First-principles data

r2SCAN with HSE06 band edges run on rhombohedral YOF (R-3m, no. 166), B_F center, at the chemical-potential limit giving the lowest formation energy, Δμ(B) = -0.64 eV, Δμ(F) = -5.94 eV (elemental references) (remark: an unsure finite-size correction; not checked against measurements) finished: charge-state +4 formation energy (E_F at the VB maximum) = -11.60 eV, charge-state -4 formation energy (E_F at the VB maximum) = 27.77 eV, defect formation energy E^f for a mid-gap Fermi level = 1.68 eV
r2SCAN with HSE06 band edges + a polaron self-interaction correction run on HfSiO4 (I41/amd), Al on Si's site, in the growth that favours it most, with chemical potentials relative to the elements of -6.62 eV for Al and -7.1 eV for Si (remark: not checked against measurements) finished: charge-state 0 formation energy (E_F at the VB maximum) = 2.27 eV
r2SCAN with HSE06 band edges run on cuprite Cu2O, Zr_Cu center, at the chemical-potential limit giving the lowest formation energy, Δμ(Zr) = -8.1 eV, Δμ(Cu) = 0 eV (elemental references) (remark: an unsure finite-size correction; not checked against measurements) finished: charge-state +3 formation energy (E_F at the VB maximum) = 3.75 eV
r2SCAN with HSE06 band edges run on B4C (Cm), interstitial Ti, in the growth that favours it most, with chemical potentials relative to the elements of -3.05 eV for Ti (remark: a lower state may be missing; an unsure finite-size correction; not checked against measurements) finished: charge-state +4 formation energy (E_F at the VB maximum) = 3.84 eV, charge-state +3 formation energy (E_F at the VB maximum) = 4.09 eV, charge-state -4 formation energy (E_F at the VB maximum) = 21.95 eV
HSE06 run on ferroelectric orthorhombic ZrO2, Ar_i center, chemical potentials referenced to the elemental phases (remark: a lower state may be missing; the guest may have taken a host atom's site; not checked against measurements) finished: charge-state +2 formation energy (E_F at the VB maximum) = 3.48 eV
r2SCAN with HSE06 band edges run on ZnInGaO4 (R3m), Bi on Zn's site, in the growth that favours it most, with chemical potentials relative to the elements of 0 eV for Bi and -1.15 eV for Zn (remark: an unsure finite-size correction; not checked against measurements) finished: charge-state +3 formation energy (E_F at the VB maximum) = -3.22 eV
r2SCAN with HSE06 band edges run on tetragonal PbTiO3, N_i center, best-case growth conditions for incorporation, μ_N = -1.03 eV with the elemental standard state as zero (remark: a lower state may be missing; not checked against measurements) finished: charge-state +3 formation energy (E_F at the VB maximum) = 2.17 eV, charge-state +2 formation energy (E_F at the VB maximum) = 3.33 eV, charge-state 0 formation energy (E_F at the VB maximum) = 4.94 eV, charge-state -1 formation energy (E_F at the VB maximum) = 6.52 eV, charge-state -2 formation energy (E_F at the VB maximum) = 9.45 eV, charge-state -3 formation energy (E_F at the VB maximum) = 11.20 eV
r2SCAN+rVV10 with HSE06 band edges run on tetragonal SnO, Ag_Sn center, at the chemical-potential limit giving the lowest formation energy, Δμ(Ag) = 0 eV, Δμ(Sn) = 0 eV (elemental references) (remark: an unsure finite-size correction; not converged with the cell's size; the defect may not keep this charge in a larger cell; not checked against measurements) finished: charge-state -2 formation energy (E_F at the VB maximum) = 2.76 eV
HSE06 run on cubic Sc2O3, F_i center, chemical potentials referenced to the elemental phases (remark: a lower state may be missing; the guest may have taken a host atom's site; not checked against measurements) finished: charge-state +3 formation energy (E_F at the VB maximum) = -3.58 eV, charge-state +2 formation energy (E_F at the VB maximum) = -3.21 eV, charge-state +1 formation energy (E_F at the VB maximum) = -2.51 eV
r2SCAN with HSE06 band edges run on rutile MgF2 (P42/mnm), interstitial P, in the growth that favours it most, with chemical potentials relative to the elements of 0 eV for P (remark: a lower state may be missing; an unsure finite-size correction; not checked against measurements) finished: charge-state +5 formation energy (E_F at the VB maximum) = -11.38 eV, charge-state +3 formation energy (E_F at the VB maximum) = -6.62 eV, charge-state +2 formation energy (E_F at the VB maximum) = -2.97 eV, charge-state -3 formation energy (E_F at the VB maximum) = 30.29 eV
r2SCAN with HSE06 band edges run on C-type Dy2O3, As_O center, at the chemical-potential limit giving the lowest formation energy, Δμ(As) = 0 eV, Δμ(O) = -3.94 eV (elemental references) (remark: the guest's 4f shell is frozen; not checked against measurements) finished: charge-state +2 formation energy (E_F at the VB maximum) = -1.27 eV, charge-state +1 formation energy (E_F at the VB maximum) = 0.57 eV, charge-state 0 formation energy (E_F at the VB maximum) = 4.00 eV, charge-state -1 formation energy (E_F at the VB maximum) = 7.40 eV, defect formation energy E^f for a mid-gap Fermi level = 3.30 eV
r2SCAN with HSE06 band edges run on MgO (Fm-3m), interstitial K, in the growth that favours it most, with chemical potentials relative to the elements of 0 eV for K (remark: a lower state may be missing; not checked against measurements) finished: charge-state +1 formation energy (E_F at the VB maximum) = 6.43 eV, defect formation energy E^f for a mid-gap Fermi level = 9.70 eV
r2SCAN with HSE06 band edges run on beta-Si3N4, Na_Si center, at the chemical-potential limit giving the lowest formation energy, Δμ(Na) = -0.97 eV, Δμ(Si) = -1.6 eV (elemental references) (remark: not converged with the cell's size; not checked against measurements) finished: charge-state +2 formation energy (E_F at the VB maximum) = 7.57 eV, charge-state 0 formation energy (E_F at the VB maximum) = 8.47 eV, charge-state -1 formation energy (E_F at the VB maximum) = 9.75 eV, charge-state -2 formation energy (E_F at the VB maximum) = 11.61 eV
r2SCAN+rVV10 with HSE06 band edges run on In3AlAs4 (P-43m), interstitial Ru, an ordered alloy, in the growth that favours it most, with chemical potentials relative to the elements of -0.63 eV for Ru (remark: a lower state may be missing; not checked against measurements) finished: charge-state +3 formation energy (E_F at the VB maximum) = 3.24 eV, charge-state +2 formation energy (E_F at the VB maximum) = 2.50 eV, charge-state +1 formation energy (E_F at the VB maximum) = 2.88 eV, charge-state 0 formation energy (E_F at the VB maximum) = 3.56 eV, charge-state -1 formation energy (E_F at the VB maximum) = 5.18 eV, defect formation energy E^f for a mid-gap Fermi level = 3.40 eV
r2SCAN+rVV10 with HSE06 band edges run on wurtzite CdSe (P63mc, no. 186), Mg_i center, best-case growth conditions for incorporation, μ_Mg = -1.49 eV with the elemental standard state as zero (remark: a lower state may be missing; not checked against measurements) finished: charge-state +2 formation energy (E_F at the VB maximum) = -1.09 eV, defect formation energy E^f for a mid-gap Fermi level = 0.49 eV
r2SCAN with HSE06 band edges run on C-type Y2O3, Se_O center, at the chemical-potential limit giving the lowest formation energy, Δμ(Se) = -4.2 eV, Δμ(O) = -6.46 eV (elemental references) (remark: not checked against measurements) finished: charge-state +2 formation energy (E_F at the VB maximum) = -0.93 eV, charge-state 0 formation energy (E_F at the VB maximum) = 2.83 eV, defect formation energy E^f for a mid-gap Fermi level = 2.83 eV